Computed values

1. Ru3Co3Ni2 [Immm]: PBEsol density 10.83 g/cm³, mean distance to the nearest neighbour 2.509 Å, lattice constant a 3.551 Å, lattice constant b 3.580 Å, lattice constant c 14.42 Å, mean distance from the Ru site to its first shell of neighbours 2.641 Å
2. Ca2CeAgS4 [P2/m]: PBEsol density 4.310 g/cm³, mean distance to the nearest neighbour 2.776 Å, lattice constant a 6.733 Å, lattice constant b 3.999 Å, lattice constant c 6.941 Å, β of the conventional cell 109.8 °
3. ordered Cd0.875Hg0.125Se0.125Te0.875 [Pmm2]: HSE06 density 5.876 g/cm³, mean distance to the nearest neighbour 2.798 Å, lattice constant a 4.613 Å, lattice constant b 9.226 Å, lattice constant c 13.01 Å, mean distance from the Hg site to its 4 nearest neighbours 2.795 Å
4. AuSn2Sb3 [Cc]: r²SCAN density 6.545 g/cm³, mean distance to the nearest neighbour 2.729 Å, lattice constant a 7.919 Å, lattice constant b 13.75 Å, lattice constant c 7.911 Å, β of the conventional cell 109.5 °
5. Hf4Ni3 [P6/mmm]: r²SCAN density 13.01 g/cm³, mean distance to the nearest neighbour 2.634 Å, lattice constant a 4.998 Å, lattice constant c 5.252 Å, mean distance from the Hf site to its first shell of neighbours 2.997 Å
6. CSe2 [P42/mnm], at 3 GPa, started as P41212: HSE06+D3 density 3.741 g/cm³, mean distance to the nearest neighbour 1.682 Å, shortest distance from C to another atom 1.682 Å
7. Rb2Li2ZrS4 [C222]: PBEsol density 2.833 g/cm³, mean distance to the nearest neighbour 2.660 Å, lattice constant a 6.015 Å, lattice constant b 13.15 Å, lattice constant c 5.991 Å, mean distance from the S site to its 3 nearest neighbours 2.465 Å
8. Sr2IrPt3In4 [P-4m2], at a pressure of 3 GPa: r²SCAN density 10.53 g/cm³, mean distance to the nearest neighbour 2.801 Å, change in volume -3.107 %
9. ordered Zr0.5Ti0.5NiSi [R3m]: HSE06 density 5.756 g/cm³, mean distance to the nearest neighbour 2.385 Å, lattice constant a 3.987 Å, lattice constant c 19.65 Å, mean distance from the Ni site to its 8 nearest neighbours 2.447 Å
10. Co2MnGa [Pm-3m]: r²SCAN density 8.612 g/cm³, mean distance to the nearest neighbour 2.472 Å, lattice constant a 5.719 Å
11. La6Al2NO [Fm-3m], (110) in-plane biaxial strain of -2%: r²SCAN density 6.028 g/cm³, mean distance to the nearest neighbour 2.693 Å, shortest distance from O to its first shell of neighbours 2.495 Å, longest distance from O to its first shell of neighbours 2.545 Å, strain normal to the (110) plane 1.386 %
12. FeRh2Pt3 [P3m1]: PBEsol density 16.71 g/cm³, mean distance to the nearest neighbour 2.640 Å, lattice constant a 2.710 Å, lattice constant c 13.22 Å, mean distance from the Rh site to its 12 nearest neighbours 2.701 Å
13. Ag2In2GaSn3 [C222], (100) in-plane biaxial strain of +2%: r²SCAN density 7.613 g/cm³
14. RbTlCu2H4 [F-43m]: HSE06 density 6.022 g/cm³, mean distance to the nearest neighbour 2.060 Å, lattice constant a 7.744 Å, mean distance from the Tl site to its 20 nearest neighbours 3.267 Å
15. La2CoPt3Ge4 [P-4m2], ↑↓↑↓ spin stacking of (100) planes: PBEsol density 10.84 g/cm³, mean distance to the nearest neighbour 2.646 Å
16. ZnHfO3 [R3c]: PBEsol density 8.492 g/cm³, mean distance to the nearest neighbour 2.003 Å, lattice constant a 5.264 Å, lattice constant c 14.27 Å, mean distance from the Hf site to its 3 nearest neighbours 2.040 Å
17. Ti4AlSnC2 [P-6m2]: r²SCAN density 5.207 g/cm³, mean distance to the nearest neighbour 2.321 Å, lattice constant a 3.114 Å, lattice constant c 13.71 Å, mean distance from the Sn site to its 12 nearest neighbours 3.035 Å
18. MgAu2Ga [Fm-3m]: r²SCAN density 11.95 g/cm³, mean distance to the nearest neighbour 2.803 Å, lattice constant a 6.473 Å, mean distance from the Ga site to its 8 nearest neighbours 2.803 Å
19. BaCdBiCl [P4/nmm]: PBEsol density 6.865 g/cm³, mean distance to the nearest neighbour 3.046 Å, lattice constant a 4.824 Å, lattice constant c 10.27 Å, mean distance from the Cl site to its 4 nearest neighbours 3.068 Å
20. ordered YAs0.125P0.375Sb0.5 [I4/mmm]: r²SCAN density 5.300 g/cm³, mean distance to the nearest neighbour 2.980 Å, lattice constant a 8.455 Å, lattice constant c 11.97 Å, mean distance from the Y site to its 6 nearest neighbours 2.991 Å
21. Li6LaSc [P4/mmm]: r²SCAN density 2.040 g/cm³, mean distance to the nearest neighbour 3.036 Å, lattice constant a 5.304 Å, lattice constant c 6.526 Å, mean distance from the Li site to its first shell of neighbours 3.298 Å
22. Ni2AuSn [P4/mmm]: PBEsol density 12.63 g/cm³, mean distance to the nearest neighbour 2.663 Å, lattice constant a 4.078 Å, lattice constant c 3.425 Å, mean distance from the Ni site to its 12 nearest neighbours 2.736 Å
23. NaScAsH [P63mc]: PBEsol density 3.131 g/cm³, mean distance to the nearest neighbour 2.362 Å, lattice constant a 4.491 Å, lattice constant c 8.739 Å, mean distance from the Sc site to its first shell of neighbours 2.109 Å
24. MoFe3B4 [Pm]: PBEsol density 7.495 g/cm³, mean distance to the nearest neighbour 1.975 Å, lattice constant a 4.170 Å, lattice constant b 2.970 Å, lattice constant c 5.489 Å, β of the conventional cell 91.25 °